Calculated properties

Task: estimate the r²SCAN result for the (001) surface of MnFe3Al4 [P4/mmm].
Answer: surface energy σ 2.3 J m⁻²

Q: What does r²SCAN give for the (10-12) facet of Fe₂Co₃Ga intermetallic [P-3m1]?
A: The surface energy σ is 2.4 J m⁻².

Q: What does r²SCAN give for the (1 0 0) facet of thiospinel CuTi₂S₄?
A: The surface energy σ is 0.6 J m⁻².

Task: estimate the r²SCAN result for the (010) surface of GdTaB4 [Pbam].
Answer: surface energy σ 2.5 J m⁻²